Calculated properties

evGW0@r2SCAN run on C₂₀H₂₀S₂ (P1̄, No. 2), 0.5 GPa finished: theoretical band gap Eg = 4.7 eV